{"compound": "L21 AlCo2Fe", "method": "PBEsol+DMFT", "maximum PM-phase persistent d-shell moment [Bohr magnetons]": 2.542, "largest instantaneous d-shell moment m_inst [Bohr magnetons]": 2.760}
{"compound": "Ir4P3N5", "space_group": "P1", "method": "AM05", "remark": "doubtful", "effective mass of electrons [m₀]": 1.71}
{"compound": "YTiPt", "space_group": "P-62m", "method": "HSE06", "D(E) averaged from about 0.4 eV below to about 0.4 eV above EF [states/eV per atom]": 0.605}
{"compound": "NiSe4Y5(110) surface", "space_group": "I4/m", "system": "12.6 Å thick film", "method": "r2SCAN+rVV10", "work function Φ [eV]": 3.18}
{"compound": "Ag2TeS", "space_group": "Pc", "system": "neutral F interstitial, 32-atom cell, from the pure elements", "method": "PBEsol", "remark": "doubtful: the cells may differ in a second way, such as a distortion that only some of them made, so their differences needn't come from the stated change", "defect formation enthalpy ΔHf [eV]": -1.40}
{"compound": "Hf3S4Te2", "space_group": "P-3m1", "system": "neutral Te antisite on the Hf site (TeHf) (3-fold site), periodic cell with 36 atoms", "method": "LDA", "D(E) averaged from about 0.4 eV below to about 0.4 eV above EF [states/eV per atom]": 0.195}
{"compound": "C2InPTi4", "space_group": "P-6m2", "system": "Sc atom occupying a Ti lattice site (ScTi) (site 2 of 2), 1 in every 16 substituted", "method": "LDA", "D(E) averaged from about 0.4 eV below to about 0.4 eV above EF [states/eV per atom]": 0.524}
{"compound": "AlGa8Pd6", "space_group": "R-3", "method": "r2SCAN", "formation energy from the elements [eV atom⁻¹]": -0.58}
{"compound": "Ga2ScAlO6", "space_group": "R3", "method": "MACE-MPA-0 (machine-learned potential)", "volume per atom [Å³ per atom]": 10.1}
{"compound": "Pt2Ru5(010) surface", "space_group": "Immm", "system": "7.6 Å thick film", "method": "r2SCAN", "work function Φ [eV]": 5.06}
{"compound": "Cd4S4TeZn(11-20) surface", "space_group": "R3m", "system": "4.1 Å thick film", "method": "HSE06", "γ_surf [J/m^2]": 0.22}
{"compound": "Ag2CaZn9", "space_group": "C2/m", "system": "neutral missing Zn atom (VZn) (site 3 of 3), pure-element reservoirs, 36-atom supercell", "method": "r2SCAN+D3(BJ)", "remark": "doubtful: a label or description may not fit the structure that was computed", "defect formation enthalpy ΔHf [eV]": 0.40}
{"compound": "Mg3S4Se2Zn3", "space_group": "Cm", "method": "PBEsol", "formation energy from the elements [eV atom⁻¹]": -1.05}
{"compound": "RuCuAl4", "space_group": "I4/mmm", "system": "neutral Al vacancy, 24-atom cell, from the pure elements", "method": "HSE06", "remark": "doubtful: it includes the strain energy of another functional's geometry", "defect formation enthalpy ΔHf [eV]": 1.27}
{"compound": "molybdenum mononitride", "space_group": "P63/mmc", "system": "Ga atom occupying a Mo lattice site (GaMo) (site 1 of 2), 1 in every 16 substituted", "method": "r2SCAN", "substitutional energy [eV]": 2.08}
{"compound": "IrNiSe4", "space_group": "C2/m", "system": "Cl substituting for Se (next to 2 Ir and 1 Ni), 1 in 24", "method": "rVV10", "D(E) averaged from about 0.4 eV below to about 0.4 eV above EF [states/eV per atom]": 0.504}
{"compound": "Ni2Sc", "space_group": "Fd-3m", "system": "Zn atom occupying a Ni lattice site (ZnNi), doped with 3.12% zinc", "method": "HSE06", "D(E) averaged from about 0.4 eV below to about 0.4 eV above EF [states/eV per atom]": 0.513}
{"compound": "K6O2Se", "space_group": "P-31m", "system": "(11-20) surface, 13.8 Å film", "method": "LDA", "remark": "doubtful: it includes the strain energy of another functional's geometry", "γ_surf [J/m^2]": 0.36}
{"compound": "Ba2LaNbO6", "space_group": "C2/m", "method": "revM11", "calculated E_gap [eV]": 10.46}
{"compound": "Al7Cr", "space_group": "Fm-3m", "method": "revTPSS", "D(E) averaged from about 0.4 eV below to about 0.4 eV above EF [states/eV per atom]": 0.478, "spin polarization near EF [%]": 0.20, "maximum site-projected spin moment [Bohr magnetons]": 2.948}
{"compound": "AuCuGa2La(110) surface", "space_group": "P4/nmm", "system": "4.3 Å thick film", "method": "HSE06", "work function Φ [eV]": 3.87}
{"compound": "Al2Ni(100) surface", "space_group": "I4/mmm", "system": "8.0 Å thick film", "method": "HSE06", "remark": "doubtful: it includes the strain energy of another functional's geometry", "γ_surf [J/m^2]": 1.66}
{"compound": "AlCa2Cu4Ge3", "space_group": "C222", "system": "Ag atom occupying a Cu lattice site (AgCu) (site 3 of 3), 1 in every 12 substituted", "method": "HSEsol", "D(E) averaged from about 0.4 eV below to about 0.4 eV above EF [states/eV per atom]": 0.323}
{"compound": "Cu3GeO4", "space_group": "Pmn21", "method": "r2SCAN", "formation energy from the elements [eV atom⁻¹]": -0.95}